Sc3Si5 (P-62m), dilute W solute
functional: r2SCAN meta-GGA
tungsten heat of solution: 0.63 eV
dissolution energy of tungsten at saturation: 1.57 eV
W impurity relaxation volume Ω_rel: 5.2 Å³

C40 TiSi2, tungsten dissolved at low concentration
functional: r2SCAN meta-GGA
tungsten heat of solution: -1.31 eV
dissolution energy of tungsten at saturation: -0.31 eV
W impurity relaxation volume Ω_rel: -3.2 Å³

NbTi3N4 (Pm-3m, no. 221), tungsten dissolved at low concentration
functional: r2SCAN meta-GGA
tungsten heat of solution: 0.58 eV
dissolution energy of tungsten at saturation: 0.58 eV
W impurity relaxation volume Ω_rel: -1.7 Å³

Ru4Co25 (I-43m, no. 217), tungsten dissolved at low concentration
functional: r2SCAN meta-GGA
tungsten heat of solution: 0.08 eV
dissolution energy of tungsten at saturation: 0.39 eV
W impurity relaxation volume Ω_rel: 2.2 Å³